DFT results

Q: What does revTPSS give for SrPbZr2O6 (I-42m) (remark: doubtful)?
A: The direction-averaged hole mass m_h (harmonic mean) is 1.710 mₑ.

Q: What does WC give for alpha-CsSO2F (Pnma) (-3% biaxial strain in the (001) plane, other dimensions held)?
A: The direction-averaged hole mass m_h (harmonic mean) is 7.001 mₑ.

Q: What does PBE+D3(BJ) give for KLiH2O2 (C2)?
A: The direction-averaged hole mass m_h (harmonic mean) is 3.039 mₑ.

Task: estimate the r²SCAN+rVV10 result for La2PbZrO6 (R-3).
Answer: direction-averaged hole mass m_h (harmonic mean) 0.873 mₑ

Task: estimate the vdW-DF result for BaSrZr2O6 (Fm-3m) (at a pressure of 8 GPa).
Answer: direction-averaged hole mass m_h (harmonic mean) 1.212 mₑ

Task: estimate the DFT (PBE) result for InGaB2N4 (P3m1).
Answer: direction-averaged hole mass m_h (harmonic mean) 0.538 mₑ

Q: What does DFT-LDA give for SnSeS (P1) ((001) biaxial strain, ε = +1%)?
A: The direction-averaged hole mass m_h (harmonic mean) is 0.518 mₑ, the strain energy per atom is 1.842 meV atom⁻¹ and the avg. in-plane stress (+ = tension) is 1.256 GPa.

Task: estimate the DFT (PBE) result for La3NbO7 (Cmcm) ((001) biaxial strain, ε = +1%).
Answer: direction-averaged hole mass m_h (harmonic mean) 2.308 mₑ, strain energy per atom 1.985 meV atom⁻¹ and avg. in-plane stress (+ = tension) 2.223 GPa

Task: estimate the r²SCAN+D4 result for Au2SO4 (Fddd) (remark: doubtful).
Answer: direction-averaged hole mass m_h (harmonic mean) 1.220 mₑ

Task: estimate the DFT-LDA result for cubic perovskite BaTiO3 (at a pressure of 4 GPa) (remark: doubtful).
Answer: direction-averaged hole mass m_h (harmonic mean) 1.071 mₑ

Task: estimate the PBE+D3 result for In2Si2O7 (C2/m) (-1.2% uniaxial strain along [100]) (remark: doubtful).
Answer: direction-averaged hole mass m_h (harmonic mean) 2.146 mₑ

Task: estimate the GLLB-SC result for Hf3Si3N8 (Imm2) (at 16 GPa) (remark: doubtful).
Answer: direction-averaged hole mass m_h (harmonic mean) 2.640 mₑ